First-principles data

interstitial F in amorphous In-Ga-Zn oxide (In:Ga:Zn = 1:1:4), at a site where it rests at charge -1 as a fluoride ion, with F bonded to Zn at 2.01 Å, In at 2.40 Å, Zn at 2.49 Å, In at 2.57 Å, Fermi level at the conduction band minimum, against ½F2
functional: HSE06
remark: a learned potential made the glass; not checked against measurements; one site in one model
formation energy of the defect in the -1 charge state: -2.70 eV

the gas-phase dissociative electron attachment e⁻ + AuMe2 → AuMe⁻ + CH3
functional: r²SCAN-D4//ωB97X-D3(BJ)
remark: not checked against measurements
thermochemical threshold E_th(0 K): 0.48 eV